We ran PBEsol on HSE06 geometries on a Ga dangling bond (backed by three N) with Si in place of the Ga (charge +2; 1.3 Å into the GaN from the interface at the Ga face (0001) of GaN; nearest its centre are Si at 0.0 Å, N at 1.7 Å and N at 1.7 Å) in a stack of SiO$_2$ on the polar planes of GaN (remark: atoms' shifts narrowly missed their lab check; one small model of the interface) and found that its defect-induced initial-state Ga 2p binding-energy shift averaged over 3 atoms 3.2 Å from the defect center (higher-valued of 2 site types at that distance) is 1.13 eV, its initial-state Ga 2p core-level shift (CLS) in binding energy due to the defect for a single atom at 3.3 Å from its centre (lower in value of 2 inequivalent sites there) is 1.06 eV, its defect-induced Ga 2p core-level binding energy shift (initial-state approximation, single atom at 3.3 Å from the defect centre, higher-valued of 2 groups there) is 1.25 eV, its initial-state shift in the 1s binding energy of one oxygen atom caused by the defect centered 3.5 Å away is 1.23 eV, its initial-state shift in the 1s binding energy of one nitrogen atom caused by the defect centered 3.6 Å away is 0.84 eV and its initial-state shift in the 1s binding energy of one oxygen atom caused by the defect centered 3.7 Å away is 0.92 eV.
We ran r²SCAN on Cl replacing Cu at the Σ5 (310) symmetric tilt boundary about [001] in the θ phase CuAl$_2$ (one impurity atom per 0.91 nm²) (remark: not checked against measurements; the solute relaxes over 1 Å off that site) and found that its segregation energy from its most stable form, off the lattice sites beside an empty Cu site, in bulk CuAl2 (negative if bound) (most stable site) is -0.62 eV.
We ran optB88-vdW//rev-vdW-DF2 on the dissociation of adsorbed SiH$_3$CH$_3$ into adsorbed SiH$_2$CH$_3$ and H on Co/Si-terminated CoSi(100) with 8.5 preadsorbed Cl atoms per nm² (surface cell area 1.17 nm²) (remark: the same calculation in rev-vdW-DF2 missed its lab check on clean surfaces' barriers; the surface itself rearranges) and found that its transition-state energy relative to the adsorbed reactant is 1.20 eV and its apparent activation energy relative to the gas-phase reactant is 0.83 eV.
When the reaction N2H4 → NHNH2* + H* (dissociative adsorption) on bare Cu(100) (1.01 nm² cell) is calculated with rev-vdW-DF2//r2SCAN+rVV10 (remark: r2SCAN+rVV10 missed its lab check on barriers), the E$_a$ from the adsorbed state is 1.06 eV, the transition-state energy relative to the separated reactants is 0.08 eV and the activation energy for the back reaction is 0.91 eV.
When Y–Ge co-doped polar o-phase HfO$_2$ (Pca2_1) with Y on 12.5% and Ge on 6.25% of cation sites, compensated by vacancies on 3.12% of O sites (fully relaxed, one Hf$_{26}$Y$_4$Ge$_2$O$_{62}$ special quasirandom structure (SQS), single-domain, x_1 along the long axis and x_3 along P, with P referenced to fluorite) is calculated with HSE06 (remark: not checked against measurements), the piezo coefficient d31 is -3.1 pm/V, the piezo coefficient d32 is -1.1 pm/V, the piezo coefficient d15 is 0.4 pm/V and the piezo coefficient d24 is 10.2 pm/V.
When Ta on Al's site in InAl3As4 [P-43m] (an ordered alloy, in the growth that favours it most, with chemical potentials relative to the elements of -0.93 eV for Ta and -0.91 eV for Al) is calculated with r2SCAN with HSE06 band edges (remark: the defect may not keep this charge in a larger cell; not checked against measurements), the defect formation energy of the -2 charge state for E$_F$ at the valence band edge is 7.62 eV.
We ran HSE06 on r2SCAN geometries on an In atom (bonded to 4 O; 3.12 Å from the defect) at interstitial H (charge -1; as H on metal; nearest metals In at 1.7 Å, In at 2.3 Å, Ga at 3.0 Å, In at 3.1 Å and Ga at 3.1 Å) in non-crystalline In-Ga oxide of metal composition In:Ga = 1:2 (remark: such values missed their lab check, which had only other elements; a learned potential made the glass; usually not the lowest form at this charge) and found that its C_Q (e²qQ/h) of ¹¹⁵In is -313 MHz.
When CaTiO$_3$ perovskite with 1 W on Ti sites and 1 calcium vacancy per 8 f.u. (most favorable arrangement found, cell and ions relaxed, space group P1, referred to pseudo-cubic axes a ≤ b ≤ c) is calculated with r2SCAN+rVV10 (remark: not checked against measurements; the perovskite cell's tilts and polarity may come from its cation order), the average bond angle at the anions bridging octahedra is 155.2 ° and the max. cell-angle deviation from 90° is 1.0 °.
We ran r2SCAN+rVV10 on the reaction GeH3SiH3(g) → GeH2SiH3* + H* (dissociative adsorption) at facing atoms of two dimer rows (bare Si and bare Si) on clean Si(001)-(2×1) surface (2.36 nm² supercell) (remark: a state with two lone dangling bonds may have a lower, spin-polarized form) and found that its change in the supercell's outward dipole moment upon forming the adsorbed products from the surface before the step is 0.43 e Å.
When polar orthorhombic Hf$_{0.5}$Zr$_{0.5}$O$_2$ (space group 29) with a cation-site Ti fraction of 12.5% ((111) thin film, in-plane biaxial strain 0%, one Hf$_{14}$Zr$_{14}$Ti$_4$O$_{64}$ quasirandom supercell, homogeneous ferroelectric switching with the path passing through the tetragonal polymorph) is calculated with PBEsol (remark: not checked against measurements; the tetragonal structure is distorted), the ferroelectric switching barrier is 50.7 meV per formula unit, the energy of the switched state relative to the initial state, with the dopant sites unchanged is 2.8 meV per formula unit and the ½ΔP on switching, c-axis component is 54.4 μC/cm².
We ran RPBE on rescaled r2SCAN geometries on Ar at a vacancy trap on the Al sublattice of cubic OsAl [Pm-3m, no. 221] (remark: not checked against measurements; the small cell strains the interstitial, raising its energy; the lone vacancy reconstructs, with one Os atom moved from its own site to a site of Al) and found that its log10 of the vacancy-to-host-atom ratio at which half of the argon is trapped at 100 °C is -80.0, its log10 of the vacancy-to-host-atom ratio at which half of the argon is trapped at 400 °C is -44.2 and its log10 of the vacancy-to-host-atom ratio at which half of the argon is trapped at 800 °C is -27.6.
When atomic H on Rh (211) pre-dosed with MeCp at 1.7 nm⁻² (surface cell area 1.78 nm²) is calculated with optB88-vdW//rev-vdW-DF2 (remark: the same calculation in rev-vdW-DF2 missed its lab check on clean surfaces; the layer has a lower arrangement that the search missed; the clean surface's cell may differ in width), the change in E$_{ads}$ with respect to the pristine surface (positive = less strongly bound) is -0.05 eV.
We ran HISS + transition-state theory with a kT/h prefactor on a Ge dangling bond (backed by two Si and one Ge) near the interface of SiO2 on relaxed Si0.5Ge0.5(001) (0.9 Å into the Si0.5Ge0.5 from interface 1, total charge 0, reaction: Ge-H → bare Ge + H in a nearby bond) (remark: one path at one site in one model; the same calculation in HSE06 missed its lab check) and found that its common logarithm of the forward rate coefficient in s⁻¹, with zero-point correction, at 125 °C is -18.0 and its common logarithm of the forward rate coefficient in s⁻¹, with zero-point correction, at 400 °C is -5.1.
When a vacancy of B beside O on N's site in free-standing monolayer h-BN is calculated with HSE06 (remark: such sites, shapes and spins missed their lab check), the shortest O–B interatomic distance at charge 0 is 1.38 Å, the atomic charge of O by Bader partitioning, total charge 0 is -1.61 e, the total magnetic moment (spin only) in charge state -1 is 1 μB, the shortest O–B interatomic distance at charge -1 is 1.36 Å, the atomic charge of O by Bader partitioning, total charge -1 is -1.62 e and the total magnetic moment (spin only) in charge state -2 is 0.0 μB.
When the aqueous cleavage of the Si-O bond of Si(OPO(OH)2)(OSiH3)2-OSiH3 (a cluster model of SiO2) by water (helped by H3PO4) (3 additional explicit water molecules, 1 M etchant, associative mechanism) is calculated with PBE0-D3(BJ)/SMD//B3LYP-D4 (remark: this method missed its lab check), the ΔG of the product complex vs. separated reactants (25 °C) is -2.2 kJ/mol.
When the reaction In(CH3)3(g) → In(CH3)2* + CH3* (dissociative adsorption) at two atoms of one trimer (bare As and bare As) on clean InAs(111)B-(2×2) surface (1.92 nm² surface cell) is calculated with transition-state theory on rev-vdW-DF2//r2SCAN+rVV10 (remark: r2SCAN+rVV10 missed its lab check on barriers), the log10 of the gas-surface reaction rate in s⁻¹ per free site at a reactant gas pressure of 1 Torr and 400 °C is -4.0, the log10 of the gas-surface reaction rate in s⁻¹ per free site at a reactant gas pressure of 1 Torr and 550 °C is -3.2, the log10 of the gas-surface reaction rate in s⁻¹ per free site at a reactant gas pressure of 1 Torr and 700 °C is -2.6, the base-10 logarithm of the rate constant (s⁻¹) at 400 °C, with the adsorbed state as the initial state is 4.7, the base-10 logarithm of the rate constant (s⁻¹) at 550 °C, with the adsorbed state as the initial state is 6.1 and the base-10 logarithm of the rate constant (s⁻¹) at 700 °C, with the adsorbed state as the initial state is 7.1.
We ran RPBE ΔSCF on r2SCAN+rVV10 geometries on a surface Co atom (bonded to 7 Si, and to Cl of the adsorbate; 0.4 Å below the adsorbate-free surface's top heavy atom) beside intact adsorbed WOCl4 on pristine CoSi$_2$(111) terminated by a complete Si–Co–Si triple layer (adsorbed at an areal density of 0.91/nm²) (remark: its lab check passed, but had no case like this; partly dissociated, with a bond stretched by over 18%; its calibration, in a metal, may not carry over; at best metastable, as a reacted form is lower) and found that its Co 2p3/2 core-level binding energy relative to E$_F$ (calibrated against one experimental peak) is 778.32 eV.
We ran rev-vdW-DF2 on the band of the skeletal bend at B bonded to two F and Mo (the higher in wavenumber of 2 such; one mode per cell) at the reacting site before the step F* + BF2* → BF3 (earlier: BF3 dissociates at its bond to F) on bare Mo(110) (1.1 nm² cell) (remark: such values missed their lab check in r2SCAN+rVV10) and found that its harmonic frequency ω is 529 cm^-1.
We ran PBEsol on HSE06 geometries on the B–Al complex (BC–AlC) in diamond (C) (charge -1, spin 1/2, about C3v symmetry, nucleus: Al with 3 C at 1.78 Å and 1 B at 1.86 Å, part of the defect, 1.86 Å from the atom with the most spin) and found that its ²⁷Al quadrupolar coupling constant is 14.3 MHz and its integrated spin magnetization in the atom's Voronoi volume is 0.158 electrons.
We ran r²SCAN on the 14 O atoms (those within 4 Å of the defect) at an O vacancy (charge +2; the missing O was bonded to 2 In, 1 Ga and 1 Zn; nearest metals In at 2.3 Å, In at 2.3 Å, Ga at 2.3 Å, Zn at 2.4 Å and Ga at 3.6 Å) in amorphous In-Ga-Zn-O (In:Ga:Zn = 3:2:1) (remark: not checked against measurements; a learned potential made the glass; includes a lasting rearrangement of the glass; without the cell's charged background, about 0.2 eV higher per unit of positive charge) and found that its initial-state ⟨E$_B$(defect) − E$_B$(no defect)⟩ for the O 1s level of the same atoms is 0.25 eV.
We ran HSE06 on Al-site Hf (HfAl) in luzonite Ga$_3$AlAs$_4$ (ordered alloy, chemical potentials referenced to the elemental phases) (remark: a hybrid suits this metal reservoir poorly; not checked against measurements) and found that its midgap formation energy is 1.06 eV, its most stable charge state with the Fermi level at midgap is 1 e, its defect formation energy of the +1 charge state for E$_F$ at the valence band edge is 0.22 eV and its defect formation energy of the 0 charge state for E$_F$ at the valence band edge is 1.62 eV.
When a single Zr atom adsorbed at a close-packed step of V(110) is calculated with transition-state theory on r2SCAN+rVV10 with PBEsol's prefactor (remark: this method missed its lab check on barriers; the search for paths was incomplete; the program warned about an electronic state), the ledge-diffusion hop rate per path along the step bottom at 25 °C is 640000 s⁻¹, the ledge-diffusion hop rate per path along the step bottom at 100 °C is 1.3e+07 s⁻¹, the ledge-diffusion hop rate per path along the step bottom at 250 °C is 4.1e+08 s⁻¹ and the ledge-diffusion hop rate per path along the step bottom at 400 °C is 2.7e+09 s⁻¹.
We ran r2SCAN+rVV10 on a P atom (in C4H10O3P; bonded to 3 O and C) of reacted BuPO3H2 (split into C4H10O3P (on Ti) and H (on Ti)) on bare TiN(100) (coverage 0.56 per nm²) (remark: other products may be lower) and found that its minimum P–O bond length is 1.53 Å, its max. P-O bond distance is 1.57 Å, its d(P–C) is 1.80 Å and its perpendicular height above the outermost heavy atom of the adsorbate-free substrate is 2.8 Å.
When the F-43m ZnSe host with bromine incorporated at 1.56% of the selenium lattice positions (3.4×10²⁰ cm⁻³) (ordered array of charge-neutral dopants, undoped r2SCAN cell parameters, dopant point group -43m) is calculated with r²SCAN (remark: not checked against measurements), the mean NN distance d$_{NN}$ of Br is 2.687 Å, the off-centre displacement of bromine is 0.00 Å and the mean NN distance d$_{NN}$ of the replaced atom (undoped host) is 2.454 Å.
We ran RPBE//rev-vdW-DF2 on the reaction Ru(EtCp)(dmpd)* → Ru(dmpd)* + (EtCp)* on Ru(0001) precovered with 7.5 NH per nm² (1.59 nm² cell, dmpd: 2,4-dimethylpentadienyl) (remark: the layer has a lower arrangement that the search missed; DFT didn't follow the whole path) and found that its apparent activation energy relative to the gas-phase reactant is 3.19 eV.
When a La vacancy (VLa) in rhombohedral LaAlO$_3$ [R-3c, no. 167] (total magnetic moment 1 μB for q = -2 and 0 μB for q = -3) is calculated with HISS + one-dimensional multiphonon theory with HSE06 coupling (remark: from an extrapolated curve; near or past the s-wave limit, so it only shows fast capture; such values missed their lab check badly, and real capture can be far faster), the hole capture cross section by direct multiphonon emission at room temperature for the defect in charge state -3 is 7.8e-13 cm².
We ran detailed balance with unit sticking on r2SCAN+rVV10//rev-vdW-DF2 on Ru(Me-amd)2(CO)2 adsorbed on Al/Ru-terminated RuAl(110) (Me-amd: N,N'-dimethylacetamidinate) (remark: the same calculation in rev-vdW-DF2 missed its lab check on binding energies; some starts fell apart, so it may be short-lived; the slab's lower magnetic state isn't used) and found that its log10(k$_{des}$/s⁻¹) at 200 °C is -26.3, its log10(k$_{des}$/s⁻¹) at 300 °C is -17.2 and its log10(k$_{des}$/s⁻¹) at 400 °C is -10.9.
When N-site C (CN) in orthorhombic Si$_2$N$_2$O [Cmc2$_1$, no. 36] (total magnetic moment 1 μB for q = 0 and 0 μB for q = -1) is calculated with HISS (remark: such barriers missed their lab check, and real ones can be far lower), the Marcus barrier height for electron trapping at the defect with charge 0 is 2.41 eV, the classical thermal barrier for hole capture from the 1D configuration-coordinate model, starting charge state -1 is 1.34 eV and the Marcus barrier for hole capture in charge state -1 is 1.24 eV.
We ran r²SCAN on a Ga atom (bonded to 4 O; 2.32 Å from the defect) at interstitial H (charge +1; as a hydroxyl; nearest metals Ga at 2.3 Å, Ga at 2.6 Å, In at 2.7 Å, Zn at 3.0 Å and Ga at 3.2 Å) in amorphous In-Ga-Zn oxide (In:Ga:Zn = 1:4:1) (remark: not checked against measurements; a learned potential made the glass; without the cell's charged background, about 0.2 eV higher per unit of positive charge; with the core hole its sign may differ) and found that its initial-state gallium 1s core-electron binding energy minus its mean value in the film without defects is 0.63 eV and its Ga 1s binding energy shift in the initial-state approximation, relative to the same atom without the defect is 0.49 eV.
When diffusion of the Al vacancy along the coincidence interface of Al3Sc(111) with N-terminated wurtzite AlN(000-1) (4:13 surface unit cells, twist angle 13.9°, in-plane strain in AlN of 3.2% and 3.2%) is calculated with r²SCAN (remark: this method missed its lab check; an idealized interface), the E$_{seg}$ relative to the same defect in bulk Al$_3$Sc (negative = bound) is -0.74 eV.
When N on O's site next to Si on La's site in hexagonal La2O3 [P-3m1] (charge +3, at a 4-fold site of O, C1 symmetry, local vibrational mode: the 4th highest of 5) is calculated with r²SCAN (remark: its lab check passed, but had no case like this), the ²⁸Si→³⁰Si isotope shift of the harmonic frequency for the defect's Si atom is -6.1 cm^-1.
When the surface reaction SiH(ads) → H(ads) + Si(ads) on Ir(100) is calculated with harmonic transition-state theory on rev-vdW-DF2 (remark: this method missed its lab check on barriers), the decadic logarithm of the forward rate coefficient in s⁻¹ at 200 °C is 5.0, the decadic logarithm of the forward rate coefficient in s⁻¹ at 300 °C is 6.4, the decadic logarithm of the forward rate coefficient in s⁻¹ at 400 °C is 7.4 and the log10 of the reverse rate coefficient in s⁻¹ per surface site at 300 °C, for unit coverages of the reacting species is 4.9.